Simulation summary

NaLiTaNbO6 (R3), 2 + 2 superlattice by PBEsol (remark: doubtful: it includes the strain energy of another functional's geometry) → ΔH_f -2.6 eV atom⁻¹